Task: estimate the r2SCAN ΔSCF result for the complex formed by Ti incorporated on the Hf sublattice and S incorporated on the O sublattice in m-HfO$_{2}$ (charge 0, on the O site with 4 Hf at 2.14 to 2.25 Å, atom: S with 1 Ti at 2.29 Å, 3 Hf at 2.48 to 2.49 Å and 6 O at 2.72 to 2.93 Å, part of the defect) (remark: such values missed their lab check, which had only other elements).
Answer: core-level S 2p binding-energy shift (relative to S on O's site at charge 0) 0.33 eV, initial-state part of the S 2p shift (relative to S on O's site at charge 0) 0.37 eV and final-state (screening) part of the S 2p shift (relative to S on O's site at charge 0) -0.04 eV

Q: What does PBEsol ΔSCF on r2SCAN geometries give for Na on Zn's site next to a vacancy of S in zinc-blende ZnS in F-43m (charge -1, atom: S with 3 Zn at 2.28 Å and 1 Na at 2.63 Å, 2.6 Å from the defect) (remark: such values missed their lab check, which had only other elements)?
A: The core-level S 2p binding-energy shift (relative to the perfect crystal) is -0.93 eV.